First-principles data

According to PBEsol (partly with r2SCAN force constants) + T-matrix and Boltzmann transport, Sc on C's site in 3C-SiC (F-43m) (charge +1, Sc relaxed off the site, like an interstitial beside a vacancy, no free-carrier scattering, 1e20 defects/cm³) (remark: the same calculation in r2SCAN missed its lab check on dopants that give free carriers; from a small supercell, whose images affect the defect strongly) has an average mass-only phonon-defect scattering rate at 2 THz of 0.11 ns⁻¹, an average mass-only phonon-defect scattering rate at 3 THz of 0.68 ns⁻¹, an average mass-only phonon-defect scattering rate at 4 THz of 2.8 ns⁻¹, an average mass-only phonon-defect scattering rate at 6 THz of 32 ns⁻¹, an average mass-only phonon-defect scattering rate at 8 THz of 77 ns⁻¹ and an average mass-only phonon-defect scattering rate at 12 THz of 34 ns⁻¹. According to HSE06 (partly with r2SCAN force constants) + T-matrix and Boltzmann transport, a hafnium-for-aluminum substitution in 2H-aluminium nitride (q = +1, n_def = 1 × 10²⁰ cm⁻³, no scattering by free carriers) (remark: the same calculation in r2SCAN missed its lab check on dopants that give free carriers) has an average mass-only phonon-defect scattering rate at 2 THz of 6.7 ns⁻¹, an average mass-only phonon-defect scattering rate at 3 THz of 110 ns⁻¹, an average mass-only phonon-defect scattering rate at 4 THz of 540 ns⁻¹, an average mass-only phonon-defect scattering rate at 6 THz of 89 ns⁻¹, an average mass-only phonon-defect scattering rate at 8 THz of 58 ns⁻¹ and an average mass-only phonon-defect scattering rate at 12 THz of 75 ns⁻¹. At the PBEsol (partly with r2SCAN force constants) + T-matrix and Boltzmann transport level, an iron-for-zinc substitution in ZnInGaO₄ (IGZO) (R3m) (modeled as ordered, net defect charge +2 e, 2S = 4, defects at 1 × 10²⁶ m⁻³, scattering by free carriers omitted) (remark: the same calculation in r2SCAN missed its lab check on dopants that give free carriers; leaves out scattering by the defect's spin or reorientation; the real, disordered material conducts heat much less well) shows an average mass-only phonon-defect scattering rate at 0.5 THz of 0.00012 ns⁻¹, an average mass-only phonon-defect scattering rate at 1 THz of 0.0020 ns⁻¹, an average mass-only phonon-defect scattering rate at 1.5 THz of 0.011 ns⁻¹, an average mass-only phonon-defect scattering rate at 2 THz of 0.051 ns⁻¹, an average mass-only phonon-defect scattering rate at 3 THz of 0.88 ns⁻¹ and an average mass-only phonon-defect scattering rate at 4 THz of 2.8 ns⁻¹. At the HSE06 (partly with r2SCAN force constants) + T-matrix and Boltzmann transport level, a zinc-for-aluminum substitution in sapphire (aluminium oxide) (q = -1, n_def = 1 × 10²⁰ cm⁻³, no scattering by free carriers) (remark: the same calculation in r2SCAN missed its lab check on dopants that give free carriers) shows an average mass-only phonon-defect scattering rate at 2 THz of 0.17 ns⁻¹, an average mass-only phonon-defect scattering rate at 3 THz of 1.1 ns⁻¹, an average mass-only phonon-defect scattering rate at 4 THz of 5.3 ns⁻¹, an average mass-only phonon-defect scattering rate at 6 THz of 97 ns⁻¹, an average mass-only phonon-defect scattering rate at 8 THz of 82 ns⁻¹ and an average mass-only phonon-defect scattering rate at 12 THz of 36 ns⁻¹. At the r2SCAN + T-matrix and Boltzmann transport level, a hydrogen-for-oxygen substitution in β-gallia (C2/m) (1×10²⁰ cm⁻³ defects in charge state +1 on the threefold O site adjoining two tetrahedrally coordinated Ga, excluding scattering by free carriers) (remark: this method missed its lab check on dopants that give free carriers) shows an average mass-only phonon-defect scattering rate at 1.5 THz of 0.016 ns⁻¹, an average mass-only phonon-defect scattering rate at 2 THz of 0.055 ns⁻¹, an average mass-only phonon-defect scattering rate at 3 THz of 0.24 ns⁻¹, an average mass-only phonon-defect scattering rate at 4 THz of 0.93 ns⁻¹ and an average mass-only phonon-defect scattering rate at 6 THz of 7.2 ns⁻¹.